[r2SCAN] L12-ordered CoNi3: elastic constant C11 = 293 GPa, elastic constant C12 = 174 GPa, elastic constant C44 = 123 GPa
[r2SCAN] Ca3Mg3Zn8 (Immm): elastic constant C11 = 113 GPa, elastic constant C12 = 43.3 GPa, elastic constant C13 = 10.7 GPa, elastic constant C22 = 66.6 GPa, elastic constant C23 = 35.0 GPa, elastic constant C33 = 108 GPa
[r2SCAN] As8NiPd3 (R-3): elastic constant C11 = 205 GPa, elastic constant C12 = 78.6 GPa, elastic constant C13 = 88.0 GPa, elastic constant C33 = 187 GPa, elastic constant C44 = 82.4 GPa, elastic constant C14 = 23.1 GPa
[r2SCAN] AgBiF4 (P4/mmm): elastic constant C11 = 142 GPa, elastic constant C12 = 69.4 GPa, elastic constant C13 = 53.7 GPa, elastic constant C33 = 105 GPa, elastic constant C44 = 17.5 GPa, elastic constant C66 = 34.0 GPa
[r2SCAN] CaAgVO4 (P21/m) (remark: elastically unstable): elastic constant C46 = 1.1 GPa
[r2SCAN+rVV10] Ca4NSbSe (Cmcm): elastic constant C44 = 29.9 GPa, elastic constant C55 = 52.0 GPa, elastic constant C66 = 28.8 GPa
[r2SCAN+rVV10] AlCuHg2Te4 (Pmn21): elastic constant C11 = 73.3 GPa, elastic constant C12 = 39.4 GPa, elastic constant C13 = 30.1 GPa, elastic constant C22 = 75.2 GPa, elastic constant C23 = 31.7 GPa, elastic constant C33 = 94.5 GPa
[r2SCAN+U] CrMn2O6Zn (P1): elastic constant C45 = -11.3 GPa, elastic constant C46 = -15.3 GPa, elastic constant C56 = -15.4 GPa
[r2SCAN] LaHfIr (P4/nmm): elastic constant C11 = 151 GPa, elastic constant C12 = 76.8 GPa, elastic constant C13 = 81.4 GPa, elastic constant C33 = 140 GPa, elastic constant C44 = 7.4 GPa, elastic constant C66 = 35.1 GPa
[r2SCAN+U] CaMg14NiO16 (Pmmm): elastic constant C11 = 300 GPa, elastic constant C12 = 92.3 GPa, elastic constant C13 = 90.9 GPa, elastic constant C22 = 307 GPa, elastic constant C23 = 95.5 GPa, elastic constant C33 = 307 GPa
[r2SCAN] Al3Mg2S8Ti (R-3m): elastic constant C11 = 146 GPa, elastic constant C12 = 57.8 GPa, elastic constant C13 = 52.7 GPa, elastic constant C33 = 151 GPa, elastic constant C44 = 24.9 GPa, elastic constant C14 = 15.4 GPa
[r2SCAN] Ca2PdRhZn (Imm2): elastic constant C44 = 21.9 GPa, elastic constant C55 = 44.4 GPa, elastic constant C66 = 28.4 GPa
[r2SCAN] Sr2Pd3AsP2 (Immm): elastic constant C44 = 42.9 GPa, elastic constant C55 = 51.8 GPa, elastic constant C66 = 40.0 GPa
[r2SCAN] LaMg3Ni (P21/m): elastic constant C11 = 90.0 GPa, elastic constant C12 = 26.9 GPa, elastic constant C13 = 30.9 GPa, elastic constant C22 = 70.6 GPa, elastic constant C23 = 28.5 GPa, elastic constant C33 = 83.8 GPa
[r2SCAN] AgAl5 (P-1): elastic constant C44 = 41.7 GPa, elastic constant C55 = 41.6 GPa, elastic constant C66 = 37.5 GPa, elastic constant C14 = 8.0 GPa, elastic constant C15 = -0.4 GPa, elastic constant C16 = 0.3 GPa
[r2SCAN] Sc3Zn11 (Immm): elastic constant C11 = 163 GPa, elastic constant C12 = 78.5 GPa, elastic constant C13 = 48.9 GPa, elastic constant C22 = 102 GPa, elastic constant C23 = 87.8 GPa, elastic constant C33 = 137 GPa
[r2SCAN+rVV10] AlGaMgSe2Te2 (C2): elastic constant C11 = 74.2 GPa, elastic constant C12 = 31.1 GPa, elastic constant C13 = 14.7 GPa, elastic constant C22 = 47.5 GPa, elastic constant C23 = 30.0 GPa, elastic constant C33 = 56.8 GPa
[r2SCAN+rVV10] α-mercuric iodide (P42/nmc): elastic constant C11 = 32.0 GPa, elastic constant C12 = 5.9 GPa, elastic constant C13 = 12.1 GPa, elastic constant C33 = 16.4 GPa, elastic constant C44 = 6.0 GPa, elastic constant C66 = 2.4 GPa
[r2SCAN+rVV10] IrPtS4 (C2/m): elastic constant C44 = 70.3 GPa, elastic constant C55 = 56.5 GPa, elastic constant C66 = 31.9 GPa, elastic constant C15 = -31.2 GPa, elastic constant C25 = -19.2 GPa, elastic constant C35 = -45.1 GPa
[r2SCAN] Mn3Nb2Rh (P63/mmc): elastic constant C11 = 259 GPa, elastic constant C12 = 82.1 GPa, elastic constant C13 = 90.7 GPa, elastic constant C33 = 316 GPa, elastic constant C44 = 98.4 GPa
[r2SCAN] Ag2Al2SSe3 (C2): elastic constant C46 = -1.9 GPa
[r2SCAN+rVV10] BOS (P1): elastic constant C11 = 376 GPa, elastic constant C12 = 16.7 GPa, elastic constant C13 = 11.5 GPa, elastic constant C22 = 15.8 GPa, elastic constant C23 = 16.5 GPa, elastic constant C33 = 22.8 GPa
[r2SCAN] CdCu2Se3SiTe (Cm): elastic constant C44 = 34.8 GPa, elastic constant C55 = 34.7 GPa, elastic constant C66 = 16.2 GPa, elastic constant C15 = 0.6 GPa, elastic constant C25 = -0.3 GPa, elastic constant C35 = 0.5 GPa
[r2SCAN+U] Mn5O24P6Ti (P1): elastic constant C44 = 58.5 GPa, elastic constant C55 = 56.8 GPa, elastic constant C66 = 43.1 GPa, elastic constant C14 = -0.2 GPa, elastic constant C15 = -1.5 GPa, elastic constant C16 = -0.8 GPa